First-principles data

anatase TiO2, (001) film strained 50% of the way to the lattice of SrRuO3, space group I41/amd, the ideal anatase cell's axes a ≤ b
functional: r2SCAN+rVV10
remark: not checked against measurements
lattice parameter along the a axis: 3.842 angstrom
b: 3.842 angstrom
unit-cell dimension c: 9.300 angstrom
V/Z: 34.32 Å^3